Formula  Case  Functional  Remark  Mean magnitude of the ¹¹⁵In quadrupolar coupling constant C_Q over 5 sites where that atom is In [MHz]  Unsigned quadrupolar coupling C_Q of the ¹¹⁵In nucleus, lowest value among 5 sites where the species is In [MHz]  Magnitude of the ¹¹⁵In NQCC C_Q, highest of 5 In-occupied sites [MHz]  1σ scatter of absolute ¹¹⁵In C_Q values over 5 sites occupied by In [MHz]
a-InGaZnO4 (cooling rate 3 K/ps)  nearest metal to an H on metal at an O vacancy holding two H (charge 0)  DFT (r2SCAN)  such values missed their lab check, which had only other elements; a learned potential made the glass; some sites include a lasting rearrangement of the glass  290  155  401  102